LAK ΔSCF on r2SCAN geometries gives a Ti atom (bonded to 1 C at 2.12 Å, 1 Cl at 2.43 Å, 4 Al at 2.64 to 3.09 Å and 1 Hf at 3.24 Å; bonded to the added Cl; in the electrode's outer plane) at Cl on O's site (2.2 Å into the monoclinic HfO2(001) from the electrode's outer plane) in a stack of Ti3AlC(001)/m-HfO2(001)/Ti3AlC(001) MIM structure (remark: atoms' shifts narrowly missed their lab check; one small model of the interface; the stack's own moments are left out) a Ti 2p3/2 CEBE (zero at EF, scale calibrated to one measured line) of 454.13 eV and a ΔEB(Ti 2p) relative to the electrode-interior average without the defect of 0.02 eV.